Relaxed structures from a DFT study of interstitial H in amorphous Sn-Zn oxide (Sn:Zn = 1:1)

They can include metastable forms and reference structures, such as a clean host or a free molecule. Learned potentials proposed many of the starting structures, and made any amorphous part.

A periodic cell (HO93Sn31Zn31, charge -1), relaxed in HSE06:
156
Lattice="12.3863 0 0 0 12.3863 0 0 0 12.3863" pbc="T T T"
O 6.649 1.139 0.127
O 3.794 9.989 0.119
Zn 0.068 0.046 0.483
O 1.814 4.983 0.462
Zn 2.943 0.839 0.584
Sn 8.068 7.797 0.632
O 1.746 11.425 0.61
O 8.832 5.954 0.697
O 9.076 0.416 0.839
Zn 7.512 4.482 0.805
Zn 1.88 7.101 0.807
O 6.097 8.55 0.93
O 8.588 9.843 0.896
Sn 0.725 3.288 1.084
O 6.079 5.806 1.074
O 11.693 1.844 1.283
Zn 3.522 4.004 1.252
O 10.806 8.155 1.422
O 11.15 4.943 1.624
Sn 10.47 10.175 1.719
Sn 4.742 7.194 1.81
O 2.666 2.354 1.854
Sn 7.593 1.396 1.95
O 3.057 8.348 2.037
Sn 3.131 10.412 1.985
O 6.916 11.558 2.027
O 3.979 12.184 2.019
O 8.117 3.295 2.12
O 11.632 11.762 2.328
O 3.771 5.49 2.464
O 0.982 6.808 2.502
Zn 6.76 9.593 2.531
Zn 10.645 1.035 2.739
Zn 9.689 4.2 2.76
Sn 11.393 6.67 2.786
O 7.861 7.971 2.752
O 5.999 1.592 3.135
O 0.994 3.791 3.094
O 4.948 10.068 3.413
O 1.74 10.464 3.36
O 8.799 0.854 3.488
Zn 1.992 5.454 3.462
Sn 5.386 12.09 3.45
Zn 1.552 8.481 3.649
O 9.783 10.092 3.551
Zn 2.878 1.898 3.734
O 9.588 5.96 3.697
O 5.265 7.418 3.705
O 10.592 2.757 3.787
Zn 0.574 11.89 3.903
O 11.97 8.268 4.001
Zn 8.529 11.398 4.15
Zn 4.782 5.454 4.208
O 11.989 5.452 4.501
O 4.122 3.311 4.57
Sn 7.918 7.07 4.58
O 3.917 0.393 4.653
O 0.953 1.486 4.717
Sn 12.252 3.373 4.703
H 10.629 0.359 4.78
Zn 8.99 2.237 4.914
Zn 5.796 2.374 4.948
O 6.798 11.68 4.867
O 6.487 5.686 5.076
O 2.84 8.421 5.067
Sn 4.817 8.809 5.127
O 2.981 5.607 5.173
Sn 10.859 9.351 5.21
O 7.445 3.137 5.507
O 9.679 7.809 5.477
O 6.891 8.625 5.507
O 12.115 10.989 5.457
Sn 10.561 5.907 5.832
O 9.391 10.575 6.029
O 10.65 3.806 6.134
O 8.663 5.848 6.243
Sn 3.349 3.953 6.31
O 1.066 3.555 6.413
O 4.573 10.38 6.417
Sn 10.619 12.149 6.448
Zn 2.739 7.112 6.537
Zn 7.265 0.114 6.607
Sn 3.977 12.351 6.617
O 5.651 1.129 6.722
O 9.082 1.151 6.721
Zn 1.103 10.195 6.686
O 1.956 11.978 6.663
Sn 7.165 4.698 6.765
Sn 1.242 1.455 6.912
O 3.162 1.999 6.889
Zn 7.826 9.593 6.899
O 11.653 1.377 7.059
O 4.512 7.836 7.078
O 11.707 9.058 7.08
O 5.268 4.066 7.185
O 11.859 6.209 7.27
Sn 10.174 2.694 7.744
O 2.653 5.208 7.722
O 2.074 8.894 7.711
O 7.593 11.248 8.011
O 8.409 3.714 8.096
Zn 5.56 2.345 8.216
Sn 0.658 4.921 8.222
Sn 3.936 9.577 8.274
O 7.102 6.083 8.428
O 10.634 11.519 8.399
Zn 5.389 6.92 8.513
Zn 0.383 8.062 8.54
Zn 10.343 9.518 8.46
O 3.973 11.633 8.537
O 8.589 8.677 8.648
O 1.331 1.339 8.939
O 11.676 3.506 8.851
Zn 8.924 0.058 9.141
O 5.655 8.892 9.279
O 0.905 6.478 9.448
O 9.566 1.874 9.487
O 4.191 2.495 9.539
Zn 3.45 4.257 9.456
Zn 7.265 10.226 9.626
Zn 2.885 0.38 9.769
O 6.795 2.047 9.799
O 4.553 5.761 9.815
Sn 8.313 7.012 9.762
O 1.578 3.984 9.854
O 11.689 9.193 9.857
Zn 11.884 11.48 9.956
Sn 8.296 3.407 10.108
O 1.411 11.309 10.124
O 9.348 5.336 10.203
O 3.352 9.134 10.189
Sn 0.383 2.388 10.363
O 8.609 11.402 10.677
O 11.64 0.756 11.048
Zn 0.96 5.489 11.123
Sn 5.304 2.037 11.189
O 6.805 7.253 11.157
O 6.953 4.314 11.278
O 9.311 8.017 11.328
O 3.999 0.576 11.384
Sn 5.072 8.872 11.367
O 6.315 10.429 11.352
Sn 5.426 5.582 11.542
Sn 2.064 10.073 11.451
O 11.971 3.808 11.689
O 11.679 6.491 11.695
Sn 11.366 8.447 11.687
O 9.315 3.288 11.887
O 1.472 1.999 12.017
Sn 10.366 5.063 12.048
Zn 10.243 1.602 12.136
O 4.596 3.727 12.089
O 1.045 8.496 12.092
O 4.143 7.126 12.18
O 11.304 10.389 12.323
Sn 7.644 11.525 12.383

A periodic cell (HO93Sn31Zn31, charge -1), relaxed in r2SCAN:
156
Lattice="12.3863 0 0 0 12.3863 0 0 0 12.3863" pbc="T T T"
Zn 10.273 1.607 0.064
O 6.695 1.172 0.175
O 1.68 11.398 0.433
Zn 0.151 0.205 0.581
Zn 3.037 0.946 0.575
O 1.796 4.926 0.555
Sn 7.938 7.642 0.606
Zn 7.433 4.331 0.725
O 9.054 0.275 0.843
O 8.795 5.798 0.755
Zn 1.851 7.132 0.755
O 8.435 9.75 0.773
O 5.99 8.548 0.866
O 6.121 5.83 1.034
Sn 0.69 3.281 1.226
Zn 3.515 4.033 1.298
O 10.851 8.17 1.316
Sn 10.325 10.183 1.45
O 11.672 1.861 1.593
O 11.188 4.978 1.656
Sn 4.693 7.195 1.81
O 2.705 2.387 1.904
Sn 3.031 10.444 1.856
Sn 7.723 1.333 2.026
O 3.017 8.385 1.989
O 6.897 11.541 2.007
O 11.531 11.63 1.975
O 3.954 12.184 1.957
O 8.009 3.286 2.145
O 3.778 5.489 2.514
O 1.032 6.818 2.494
Zn 6.774 9.582 2.461
Zn 9.454 4.506 2.668
O 7.763 7.924 2.69
Sn 11.44 6.756 2.766
Zn 11.009 0.718 3.158
O 6.078 1.527 3.172
O 1.006 3.765 3.231
O 9.643 10.004 3.348
O 1.745 10.514 3.348
O 4.968 10.029 3.361
Sn 5.364 12.046 3.417
O 9.022 0.779 3.539
Zn 1.97 5.465 3.543
Zn 1.595 8.527 3.642
O 9.633 6.231 3.655
O 5.268 7.379 3.696
Zn 2.909 1.948 3.772
O 10.242 3.307 3.859
O 12.037 8.379 3.982
Zn 8.488 11.345 4.081
Zn 4.833 5.456 4.246
O 12.04 5.568 4.532
H 11.598 1.628 4.575
O 4.204 3.285 4.595
Sn 8.014 7.141 4.589
Zn 1.243 11.843 4.593
O 3.907 0.283 4.661
Sn 12.054 3.409 4.693
Zn 9.003 2.273 4.84
O 6.781 11.644 4.832
O 1.403 1.398 4.878
O 11.599 11.605 4.893
Zn 5.853 2.326 4.955
O 6.588 5.697 5.048
O 2.894 8.394 5.01
Sn 10.864 9.617 4.965
Sn 4.851 8.8 5.075
O 3.013 5.576 5.216
O 6.937 8.643 5.489
O 7.475 3.083 5.554
O 9.859 7.999 5.636
Sn 10.723 6.096 5.935
O 9.272 10.701 5.908
O 8.786 5.911 6.213
Sn 3.417 3.895 6.34
O 10.839 3.975 6.352
O 4.623 10.338 6.435
Zn 7.38 0.111 6.498
O 1.106 3.508 6.479
Zn 2.697 7.122 6.469
O 9.236 1.09 6.587
O 1.857 11.84 6.638
Sn 4.028 12.309 6.627
O 5.724 1.083 6.693
Sn 7.264 4.71 6.725
Sn 10.676 11.946 6.729
Zn 7.819 9.661 6.873
O 11.65 9.979 6.949
Sn 1.308 1.445 6.961
O 3.266 1.92 7.038
O 4.516 7.777 7.032
O 11.72 1.225 7.18
O 5.361 4.051 7.182
O 12.145 6.357 7.319
Sn 10.243 2.635 7.717
O 2.028 8.773 7.713
O 2.751 5.097 7.785
Zn 1.018 10.484 7.834
O 7.449 11.272 7.997
O 8.459 3.668 8.064
Zn 5.739 2.331 8.158
Sn 0.749 4.788 8.243
Sn 3.947 9.486 8.217
O 7.14 6.054 8.379
Zn 5.398 6.84 8.444
Zn 10.31 9.488 8.451
O 3.858 11.603 8.54
O 8.508 8.7 8.639
Zn 0.59 7.809 8.671
O 10.314 11.485 8.661
O 11.728 3.426 8.917
O 1.421 1.19 9.028
Zn 8.566 0.189 9.197
O 5.617 8.792 9.286
O 9.634 1.823 9.458
O 4.376 2.501 9.515
Zn 3.486 4.216 9.48
O 1.146 6.254 9.562
O 11.422 8.451 9.57
Zn 7.261 10.161 9.605
Zn 3.232 0.772 9.668
O 6.948 1.843 9.734
Sn 8.335 6.975 9.725
O 4.587 5.728 9.774
O 0.803 10.816 9.798
O 1.661 3.781 9.929
Sn 8.377 3.328 10.089
O 3.264 9.135 10.102
O 9.299 5.239 10.246
Sn 0.382 2.264 10.426
Zn 11.315 11.436 10.35
O 8.545 11.395 10.68
O 6.802 7.132 11.133
O 11.564 0.772 11.209
Sn 5.483 2.145 11.222
O 6.811 4.038 11.221
Zn 1.038 5.307 11.201
O 9.263 7.85 11.348
Sn 4.973 8.868 11.337
Sn 1.911 10.086 11.271
O 6.199 10.451 11.263
O 4.107 0.695 11.396
Sn 5.385 5.565 11.531
Sn 11.327 8.25 11.562
O 11.72 6.324 11.656
O 11.967 3.671 11.779
O 11.096 10.225 11.923
O 9.281 3.209 11.951
O 0.991 8.45 11.975
O 4.485 3.766 12.074
Sn 10.377 4.966 12.098
O 1.398 1.852 12.17
O 4.052 7.077 12.167
O 3.671 9.998 12.381
Sn 7.518 11.522 12.35

A periodic cell (HO93Sn31Zn31, charge -1), relaxed in HSE06:
156
Lattice="12.3863 0 0 0 12.3863 0 0 0 12.3863" pbc="T T T"
Zn 10.271 1.626 0.041
O 3.664 9.998 0.007
O 6.666 1.176 0.178
O 1.673 11.377 0.442
Zn 0.147 0.2 0.575
Zn 3.049 0.943 0.578
O 1.782 4.928 0.562
Sn 7.95 7.668 0.598
Zn 7.434 4.359 0.718
O 8.781 5.827 0.722
O 9.022 0.326 0.831
Zn 1.823 7.139 0.792
O 8.456 9.763 0.777
O 6.004 8.536 0.861
O 6.092 5.82 1.03
Sn 0.714 3.266 1.217
Zn 3.519 4.045 1.276
O 10.871 8.174 1.326
Sn 10.338 10.165 1.464
O 11.681 1.876 1.57
O 11.156 5.017 1.654
Sn 4.699 7.196 1.799
O 2.697 2.401 1.898
Sn 3.021 10.438 1.859
Sn 7.704 1.352 2.015
O 3.025 8.381 1.98
O 6.892 11.537 1.997
O 11.491 11.652 1.964
O 3.944 12.168 1.974
O 8.005 3.292 2.123
O 3.776 5.5 2.503
O 1.015 6.822 2.529
Zn 6.761 9.574 2.456
Zn 9.458 4.499 2.676
O 7.766 7.924 2.683
Sn 11.424 6.761 2.784
Zn 10.971 0.78 3.114
O 6.079 1.512 3.171
O 0.973 3.771 3.222
O 1.743 10.501 3.343
O 4.972 10.029 3.371
O 9.658 10.002 3.356
Sn 5.374 12.035 3.413
O 9.002 0.796 3.525
Zn 1.98 5.446 3.532
O 9.613 6.24 3.639
O 5.264 7.389 3.683
Zn 1.588 8.527 3.661
Zn 2.917 1.935 3.771
O 10.243 3.273 3.842
O 12.021 8.377 3.998
Zn 8.515 11.362 4.08
Zn 4.831 5.468 4.242
O 11.994 5.562 4.54
H 11.648 1.64 4.612
O 4.199 3.276 4.6
Sn 8.008 7.134 4.576
Zn 1.214 11.822 4.601
O 3.941 0.278 4.665
Sn 12.035 3.42 4.692
O 6.793 11.636 4.814
O 1.425 1.364 4.876
Zn 8.994 2.272 4.853
O 11.587 11.585 4.914
Zn 5.846 2.309 4.963
O 6.59 5.703 5.047
O 2.913 8.382 5.008
Sn 10.854 9.608 4.981
Sn 4.859 8.803 5.073
O 3.02 5.558 5.221
O 6.937 8.626 5.483
O 7.464 3.087 5.557
O 9.86 7.982 5.64
O 9.277 10.691 5.918
Sn 10.71 6.087 5.954
O 8.781 5.898 6.186
Sn 3.425 3.88 6.338
O 10.816 3.957 6.345
O 4.611 10.332 6.433
Zn 7.359 0.071 6.502
O 1.089 3.494 6.468
Zn 2.73 7.117 6.467
O 9.242 1.081 6.598
O 1.861 11.841 6.649
Sn 4.017 12.303 6.62
O 5.715 1.062 6.705
Sn 7.266 4.712 6.72
Sn 10.674 11.938 6.736
Sn 1.302 1.441 6.945
Zn 7.835 9.627 6.88
O 3.255 1.915 7.023
O 4.527 7.792 7.046
O 11.646 9.974 6.955
O 11.72 1.207 7.186
O 5.366 4.049 7.165
O 12.124 6.319 7.329
Sn 10.247 2.624 7.717
O 2.041 8.773 7.73
O 2.741 5.057 7.776
Zn 1.023 10.479 7.843
O 7.469 11.251 8.002
O 8.466 3.676 8.059
Zn 5.743 2.333 8.154
Sn 0.75 4.762 8.238
Sn 3.949 9.491 8.22
O 7.159 6.067 8.367
Zn 5.416 6.852 8.458
Zn 10.318 9.481 8.463
O 3.862 11.599 8.524
Zn 0.594 7.784 8.677
O 8.521 8.68 8.653
O 10.331 11.482 8.667
O 11.737 3.41 8.907
O 1.42 1.209 9.017
Zn 8.6 0.178 9.202
O 5.607 8.804 9.305
O 9.621 1.841 9.452
O 4.381 2.506 9.51
Zn 3.484 4.218 9.485
O 1.142 6.222 9.546
O 11.455 8.479 9.589
Zn 7.255 10.169 9.621
Zn 3.238 0.78 9.651
O 6.946 1.88 9.745
Sn 8.335 6.971 9.738
O 4.599 5.725 9.775
O 0.833 10.826 9.818
O 1.656 3.774 9.932
Sn 8.376 3.35 10.079
O 3.274 9.17 10.111
O 9.305 5.254 10.238
Sn 0.39 2.266 10.425
Zn 11.355 11.433 10.354
O 8.519 11.407 10.693
O 6.822 7.128 11.134
O 11.57 0.786 11.197
Sn 5.485 2.159 11.212
O 6.821 4.061 11.213
Zn 1.006 5.288 11.197
O 9.268 7.866 11.347
Sn 4.965 8.883 11.346
Sn 1.911 10.072 11.286
O 6.205 10.444 11.294
O 4.106 0.726 11.39
Sn 5.4 5.577 11.523
O 11.703 6.333 11.648
Sn 11.326 8.255 11.566
O 11.972 3.68 11.785
O 9.292 3.236 11.927
O 11.101 10.218 11.938
O 0.99 8.443 11.976
O 4.504 3.777 12.059
Sn 10.373 4.98 12.103
O 4.088 7.1 12.149
O 1.396 1.848 12.167
Sn 7.515 11.535 12.363

A periodic cell (HO93Sn31Zn31, charge -1), relaxed in r2SCAN:
156
Lattice="12.3863 0 0 0 12.3863 0 0 0 12.3863" pbc="T T T"
O 3.495 10.119 0.002
Zn 10.254 1.617 0.078
O 6.696 1.25 0.165
Zn 0.138 0.23 0.436
Zn 3.12 1.022 0.572
O 1.795 4.769 0.587
Sn 7.821 7.499 0.562
O 8.311 9.835 0.745
O 9.027 0.29 0.84
Zn 7.544 4.321 0.796
O 8.872 5.755 0.778
Zn 1.615 7.608 0.762
O 5.932 8.589 0.822
O 6.211 5.887 0.987
O 1.377 11.157 1.041
Zn 3.523 4.039 1.242
Sn 0.694 3.229 1.253
O 10.934 8.198 1.306
Sn 10.214 10.13 1.349
O 11.704 1.786 1.549
O 11.251 4.795 1.709
Sn 4.664 7.189 1.733
H 0.658 10.968 1.692
O 2.699 2.384 1.883
O 11.446 11.568 1.873
O 3.921 12.213 1.92
Sn 7.692 1.326 2.04
O 2.989 8.373 1.982
Sn 3.106 10.411 1.97
O 6.831 11.62 2
O 8.187 3.242 2.209
O 1.003 6.808 2.397
Zn 6.801 9.597 2.362
O 3.843 5.475 2.483
O 7.83 7.913 2.611
Sn 11.415 6.704 2.709
Zn 9.774 4.127 2.857
Zn 10.904 0.652 3.09
O 6.033 1.611 3.149
O 1.136 3.758 3.268
O 9.565 10.015 3.268
O 4.933 10.079 3.297
Zn 2.035 5.512 3.433
Sn 5.296 12.13 3.391
O 1.83 10.499 3.539
O 8.927 0.73 3.56
O 9.655 6.002 3.626
O 5.338 7.418 3.59
Zn 2.819 2.03 3.783
Zn 1.58 8.529 3.766
O 10.691 2.641 3.91
O 12.032 8.365 3.922
Zn 8.378 11.292 4.065
Zn 4.843 5.542 4.243
O 12.06 5.522 4.492
Sn 8.042 7.111 4.505
O 3.768 0.347 4.598
O 4.162 3.265 4.614
Zn 1.108 11.896 4.585
Sn 12.298 3.424 4.816
Sn 10.802 9.627 4.827
O 6.676 11.667 4.792
O 11.46 11.754 4.768
O 1.075 1.558 4.877
Zn 9.039 2.185 4.897
Zn 5.892 2.444 4.929
O 3.021 8.284 4.938
Sn 4.946 8.812 5.032
O 6.575 5.744 5.068
O 3.034 5.569 5.182
O 9.846 7.953 5.435
O 7.022 8.7 5.372
O 7.556 3.176 5.475
O 9.216 10.675 5.845
Sn 10.729 6.062 5.891
O 10.775 3.884 6.221
O 8.803 5.923 6.176
O 4.615 10.392 6.349
Sn 3.419 3.932 6.356
Zn 7.294 0.056 6.454
Zn 2.864 7.09 6.487
O 1.812 11.887 6.544
O 5.691 1.141 6.619
O 9.17 1.052 6.613
O 1.116 3.539 6.561
Sn 4.002 12.352 6.556
Sn 7.292 4.759 6.744
O 11.679 9.977 6.671
Sn 10.601 11.903 6.706
Zn 7.929 9.572 6.916
Sn 1.252 1.447 7.036
O 3.2 1.925 6.991
O 4.735 7.82 6.986
O 11.663 1.208 7.119
O 5.378 4.054 7.137
O 12.085 6.284 7.286
Zn 1.093 10.267 7.443
O 2.264 8.689 7.575
Sn 10.229 2.618 7.702
O 2.729 5.177 7.78
O 8.48 3.668 8.048
O 7.345 11.326 8.001
Zn 5.68 2.349 8.123
Sn 4.049 9.532 8.162
Sn 0.716 4.902 8.3
O 7.305 6.061 8.409
Zn 5.619 6.949 8.487
Zn 10.941 9.417 8.527
O 3.847 11.644 8.467
O 10.334 11.307 8.581
O 8.322 8.787 8.65
O 11.726 3.412 8.874
Zn 8.205 0.35 9.105
O 1.39 1.124 9.055
Zn 1.421 8.085 9.316
O 0.442 9.803 9.259
O 9.578 1.782 9.427
O 5.549 8.823 9.375
O 4.333 2.516 9.492
Zn 3.478 4.269 9.492
O 10.705 7.809 9.504
Zn 7.258 10.138 9.606
Zn 3.231 0.716 9.717
O 6.923 1.897 9.676
O 4.667 5.731 9.677
O 1.108 6.31 9.682
Sn 8.659 7.079 9.675
O 1.638 3.806 9.901
O 3.134 9.204 10.027
Sn 8.415 3.378 10.084
O 9.402 5.216 10.272
Sn 0.361 2.262 10.405
Zn 10.493 11.611 10.481
O 8.504 11.584 10.648
O 6.93 7.052 11.049
Sn 1.699 10.489 11.008
O 11.49 0.756 11.162
Sn 5.492 2.232 11.195
O 6.151 10.55 11.22
O 6.852 4.01 11.257
Zn 1.082 5.311 11.304
O 4.17 0.744 11.407
Sn 5.486 5.629 11.437
Sn 4.8 9.024 11.362
O 9.218 7.88 11.523
Sn 11.258 8.199 11.459
O 0.917 8.586 11.695
O 11.976 3.629 11.761
O 10.958 10.193 11.794
O 11.781 6.327 11.876
O 9.28 3.19 11.959
O 4.493 3.863 12.007
O 1.395 1.728 12.124
Sn 10.407 4.93 12.123
O 4.098 7.109 12.085
Sn 7.447 11.59 12.342

A periodic cell (HO93Sn31Zn31, charge -1), relaxed in HSE06:
156
Lattice="12.3863 0 0 0 12.3863 0 0 0 12.3863" pbc="T T T"
O 3.493 10.122 0.02
Zn 10.253 1.64 0.064
O 6.677 1.258 0.165
Zn 0.128 0.225 0.422
Zn 3.118 1.005 0.576
O 1.779 4.754 0.587
Sn 7.804 7.462 0.567
O 9.005 0.344 0.837
Zn 7.546 4.303 0.764
O 8.865 5.739 0.761
Zn 1.585 7.65 0.795
O 5.949 8.579 0.809
O 8.33 9.879 0.765
O 6.211 5.895 0.975
O 1.385 11.193 1.077
Sn 0.703 3.212 1.245
Zn 3.514 4.037 1.228
O 10.958 8.194 1.32
Sn 10.225 10.107 1.364
O 11.706 1.796 1.537
O 11.243 4.824 1.699
Sn 4.667 7.2 1.722
H 0.682 11.009 1.737
O 2.683 2.381 1.881
O 11.42 11.573 1.859
O 3.927 12.206 1.938
Sn 7.677 1.336 2.041
O 3 8.381 1.976
Sn 3.106 10.416 1.98
O 6.829 11.634 1.997
O 8.178 3.241 2.196
Zn 6.812 9.601 2.332
O 1.001 6.818 2.425
O 3.853 5.486 2.462
O 7.827 7.903 2.599
Sn 11.417 6.702 2.724
Zn 9.768 4.143 2.841
Zn 10.88 0.665 3.064
O 6.035 1.596 3.159
O 1.11 3.758 3.259
O 9.582 10.001 3.283
O 4.937 10.081 3.299
Zn 2.049 5.49 3.412
Sn 5.308 12.119 3.395
O 1.829 10.495 3.539
O 8.917 0.743 3.554
O 9.65 6.031 3.594
O 5.328 7.433 3.576
Zn 2.816 2.007 3.782
Zn 1.581 8.534 3.785
O 10.684 2.658 3.905
O 12.024 8.357 3.945
Zn 8.411 11.307 4.073
Zn 4.848 5.57 4.234
O 12.028 5.505 4.499
Sn 8.052 7.105 4.493
O 3.785 0.33 4.602
O 4.143 3.245 4.618
Zn 1.083 11.879 4.602
Sn 12.291 3.416 4.811
Sn 10.794 9.608 4.848
O 6.689 11.653 4.781
O 11.444 11.735 4.783
O 1.062 1.556 4.877
Zn 9.04 2.185 4.907
Zn 5.88 2.435 4.938
O 3.044 8.29 4.941
Sn 4.96 8.822 5.028
O 6.588 5.751 5.054
O 3.051 5.561 5.181
O 7.026 8.681 5.367
O 7.545 3.17 5.482
O 9.847 7.932 5.454
Sn 10.728 6.045 5.904
O 9.223 10.661 5.86
O 8.812 5.881 6.125
O 10.782 3.857 6.225
Sn 3.417 3.921 6.345
O 4.618 10.392 6.353
Zn 7.272 0.025 6.459
O 1.109 3.529 6.55
Zn 2.906 7.093 6.482
O 1.811 11.893 6.547
O 9.182 1.045 6.618
O 5.676 1.12 6.628
Sn 3.989 12.346 6.553
Sn 7.296 4.758 6.731
O 11.686 9.97 6.669
Sn 10.598 11.894 6.713
Zn 7.936 9.55 6.927
Sn 1.245 1.449 7.031
O 3.188 1.919 6.981
O 4.757 7.84 6.995
O 11.666 1.189 7.128
O 5.379 4.052 7.11
O 12.066 6.245 7.299
Zn 1.104 10.251 7.438
O 2.294 8.688 7.583
Sn 10.236 2.607 7.704
O 2.723 5.144 7.768
O 8.493 3.676 8.04
O 7.359 11.327 8.016
Zn 5.679 2.357 8.113
Sn 4.059 9.536 8.166
Sn 0.72 4.883 8.299
O 7.327 6.071 8.377
Zn 5.641 6.959 8.502
Zn 10.975 9.413 8.531
O 3.838 11.638 8.455
O 10.355 11.297 8.581
O 8.284 8.767 8.672
O 11.739 3.396 8.867
O 1.39 1.145 9.048
Zn 8.192 0.368 9.121
Zn 1.455 8.071 9.328
O 0.461 9.782 9.254
O 9.569 1.803 9.422
O 5.531 8.839 9.399
O 4.345 2.528 9.49
Zn 3.478 4.274 9.485
O 10.673 7.827 9.531
Zn 7.261 10.148 9.625
Zn 3.238 0.733 9.702
O 6.923 1.919 9.674
O 4.676 5.731 9.68
O 1.116 6.293 9.666
Sn 8.651 7.081 9.695
O 1.633 3.802 9.902
O 3.136 9.227 10.036
Sn 8.415 3.398 10.066
O 9.397 5.229 10.27
Sn 0.363 2.263 10.405
Zn 10.488 11.609 10.487
O 8.5 11.602 10.66
O 6.947 7.024 11.042
Sn 1.678 10.48 10.998
O 11.488 0.768 11.151
Sn 5.497 2.242 11.187
O 6.851 4.016 11.233
Zn 1.05 5.294 11.298
O 6.163 10.553 11.251
O 4.163 0.777 11.4
Sn 5.49 5.634 11.432
Sn 4.793 9.052 11.372
Sn 11.239 8.198 11.47
O 9.2 7.883 11.555
O 0.895 8.585 11.7
O 11.968 3.628 11.757
O 10.945 10.178 11.804
O 9.28 3.211 11.934
O 11.761 6.328 11.852
O 4.522 3.87 12.014
O 1.386 1.733 12.12
Sn 10.405 4.934 12.121
O 4.131 7.13 12.074
Sn 7.46 11.607 12.355
